{"compound": "zirconium tantalum nitride (Zr3TaN4)", "space_group": "P4/mmm, No. 123", "system": "neutral N vacancy, N-rich", "method": "GGA-PBEsol", "formation energy [eV]": 2.07}
{"compound": "Mg8MoCd8Sn15As32", "space_group": "P-4", "method": "r2SCAN+rVV10", "shear modulus μ [GPa]": 24, "Young's modulus of elasticity [GPa]": 64}